L12 LuPd₃, r2SCAN-relaxed structure | r²SCAN with spin–orbit coupling + Boltzmann transport with a constant relaxation time (remark: the same calculation in r2SCAN missed its lab check on Hall coefficients for a constant mean free path) | normal Hall coefficient at 295 K (low field, negative for n-type conduction): 1.32 ×10⁻¹⁰ m³/C